Computed values

At the GGA-PBEsol level, a neutral Si vacancy (site 7 of 8) in ordered Sn₀.₂Si₀.₈ (space group Cm, no. 8) (30 atoms per supercell) shows an avg. 1NN radial relaxation around the defect (+ outward, − inward) of -0.475 Å and a largest displacement of a host atom of 2.032 Å.
At the GGA-PBEsol level, a neutral O vacancy (site 3 of 8) in HfZrTi₂O₈ (space group Pm, no. 6) (24 atoms per supercell) shows an avg. 1NN radial relaxation around the defect (+ outward, − inward) of -0.024 Å and a largest displacement of a host atom of 0.173 Å.
According to GGA-PBEsol, a neutral Ge vacancy (site 4 of 4) in ordered Si₀.₅Ge₀.₅ (space group P3m1, no. 156) (32 atoms per supercell) has an avg. 1NN radial relaxation around the defect (+ outward, − inward) of -0.197 Å and a largest displacement of a host atom of 0.460 Å.
According to GGA-PBE, a neutral Se vacancy (site 1 of 2) in Cd₄SSe₂Te (space group P3m1, no. 156) (32 atoms per supercell) has an avg. 1NN radial relaxation around the defect (+ outward, − inward) of -0.212 Å and a largest displacement of a host atom of 1.143 Å.